{"compound": "low-density non-crystalline InGaZnO4 (mass density 5.24 g/cm³)", "system": "In atom (bonded to 5 O; 3.81 Å from the defect) at an O vacancy holding two H (charge +2; as one H on metal and a hydroxyl; the missing O was bonded to 2 In and 1 Ga; nearest metals Ga at 1.8 Å, In at 2.3 Å, In at 2.4 Å, Ga at 3.2 Å and In at 3.4 Å)", "method": "r2SCAN", "remark": "such values missed their lab check, which had only other elements; a learned potential made the glass", "quadrupole coupling C_Q of ¹¹⁵In [MHz]": 227, "field-gradient asymmetry η": 0.65}
{"compound": "amorphous mixed oxide of indium, gallium and zinc in the atomic proportions 4:2:3", "system": "In atom (bonded to 6 O; 3.99 Å from the defect) at an O vacancy (charge +2; the missing O was bonded to 1 In, 1 Ga and 1 Zn; nearest metals Zn at 2.2 Å, In at 2.2 Å, Ga at 2.3 Å, Zn at 3.3 Å and In at 3.4 Å)", "method": "LAK on r2SCAN geometries", "remark": "such values missed their lab check, which had only other elements; a learned potential made the glass", "quadrupole coupling C_Q of ¹¹⁵In [MHz]": -103}
{"compound": "amorphous In-Ga-Zn oxide (In:Ga:Zn = 2:1:1)", "system": "In atom (bonded to 5 O; to 6 O without the defect; 2.24 Å from the defect) at an O vacancy (charge 0; the missing O was bonded to 2 In and 1 Ga; nearest metals Ga at 1.6 Å, In at 1.7 Å, In at 2.2 Å, Zn at 3.8 Å and In at 3.9 Å)", "method": "r2SCAN", "remark": "such values missed their lab check, which had only other elements; a learned potential made the glass", "quadrupole coupling C_Q of ¹¹⁵In [MHz]": 209, "field-gradient asymmetry η": 0.86}
{"compound": "amorphous-phase In2O3", "system": "In atom (bonded to 6 O at 2.10 to 2.30 Å) (the higher in coupling of 2 such), defect-free, quenched sample 1", "method": "r2SCAN with semicore states", "remark": "such values missed their lab check, which had only other elements; a learned potential made the glass", "quadrupole coupling C_Q of ¹¹⁵In [MHz]": 202}
{"compound": "amorphous mixed oxide of indium, gallium and zinc in the atomic proportions 4:1:1", "system": "In atom (bonded to 6 O at 2.08 to 2.37 Å), defect-free, quenched sample 2", "method": "HSE06 on r2SCAN geometries", "remark": "such values missed their lab check, which had only other elements; a learned potential made the glass; the sign means little, as η is near 1", "quadrupole coupling C_Q of ¹¹⁵In [MHz]": 253}
{"compound": "amorphous In-Zn oxide (In:Zn = 1:1)", "system": "In atom (bonded to 4 O; to 5 O without the defect; 2.59 Å from the defect) at interstitial H (charge -1; as a hydroxyl; nearest metals Zn at 2.5 Å, Zn at 2.5 Å, Zn at 2.6 Å, In at 2.6 Å and In at 2.6 Å)", "method": "HSE06 on r2SCAN geometries", "remark": "such values missed their lab check, which had only other elements; a learned potential made the glass; metals trap two of the electrons, and in HSE06 such forms are almost never as stable as charge +1; the sign means little, as η is near 1", "quadrupole coupling C_Q of ¹¹⁵In [MHz]": -144}
{"compound": "amorphous mixed oxide of indium, gallium and zinc in the atomic proportions 1:2:1", "system": "In atom (bonded to 5 O at 2.10 to 2.20 Å), defect-free, quenched sample 1", "method": "LAK on r2SCAN geometries", "remark": "such values missed their lab check, which had only other elements; a learned potential made the glass", "quadrupole coupling C_Q of ¹¹⁵In [MHz]": 231}
{"compound": "amorphous mixed oxide of indium, gallium and zinc in the atomic proportions 3:2:1", "system": "In atom (bonded to 4 O; to 5 O without the defect; 2.33 Å from the defect) at an O vacancy (charge 0; the missing O was bonded to 2 In and 1 Zn; nearest metals In at 1.6 Å, In at 2.3 Å, Ga at 2.8 Å, Zn at 2.9 Å and Ga at 3.4 Å)", "method": "LAK on r2SCAN geometries", "remark": "such values missed their lab check, which had only other elements; a learned potential made the glass", "quadrupole coupling C_Q of ¹¹⁵In [MHz]": -211}